DFT-HSE06 gives Al3Fe4GaGe4 [I4mm] a density of states within about 0.4 eV of the Fermi energy of 0.319 states/eV per atom, an isotropic shear modulus μ (Hill approximation) of 94.98 GPa, a Hill Young's modulus EH of 235.3 GPa, a highest Gamma-point phonon wavenumber of the calculated cell of 376.7 1/cm, an enthalpy of mixing ΔH_mix from the P4/nmm end members FeAlGe and FeGaGe of -0.745 meV atom⁻¹ and an isotropic Poisson ratio (VRH) of 0.238.
AM05 gives Si8TiW3 [P4/mmm] a density of states within about 0.4 eV of the Fermi energy of 0.223 states/eV per atom.
DFT-PBEsol predicts that SeV [Pnma] has a density of states within about 0.4 eV of the Fermi energy of 0.889 states/eV per atom.
DFT-r2SCAN gives AgBaGe3 [Fmm2] a density of states within about 0.4 eV of the Fermi energy of 0.268 states/eV per atom and a highest Gamma-point phonon wavenumber of the calculated cell of 200.9 1/cm.
HSEsol predicts that Au2BaSi2 [Fmmm] has a density of states within about 0.4 eV of the Fermi energy of 0.306 states/eV per atom.
DFT (LDA) gives Ag5CuHf6 [Cmm2] a density of states within about 0.4 eV of the Fermi energy of 0.517 states/eV per atom.
DFT-r2SCAN predicts that NbVB8 [C2/m] has a density of states within about 0.4 eV of the Fermi energy of 0.306 states/eV per atom, a highest Gamma-point phonon wavenumber of the calculated cell of 884.0 1/cm and an enthalpy of mixing ΔH_mix from the Immm end members VB4 and NbB4 of 30.63 meV atom⁻¹.
HSEsol+SOC gives Ba3O9Sc2Zr [P-3m1] (+1.5% biaxial strain parallel to (11-20)) a density of states within about 0.4 eV of the Fermi energy of 0.555 states/eV per atom, an elastic strain energy of 5.032 meV atom⁻¹ and a ⟨σ∥⟩ (tension positive) of 3.639 GPa.
r2SCAN-L predicts that Al2GeSiTa8 [P422] has a density of states within about 0.4 eV of the Fermi energy of 0.604 states/eV per atom and an enthalpy of mixing ΔH_mix from the I422 end members Ta4AlSi and Ta4AlGe of -3.094 meV atom⁻¹.
optB88-vdW predicts that HfS3Se2TeTi2 [Cm] has a density of states within about 0.4 eV of the Fermi energy of 0.340 states/eV per atom.
BEEF-vdW predicts that HfSnTe4 [P-1] has a density of states within about 0.4 eV of the Fermi energy of 0.461 states/eV per atom.
DFT-r2SCAN predicts that Au4EuLaPd6 [Immm] has a density of states within about 0.4 eV of the Fermi energy of 0.973 states/eV per atom, a spin polarization near the Fermi level of 58.53 %, an isotropic shear modulus μ (Hill approximation) of 49.57 GPa, a Hill Young's modulus EH of 131.6 GPa, a largest local spin magnetic moment μ_spin of 6.794 Bohr magnetons and an isotropic Poisson ratio (VRH) of 0.327.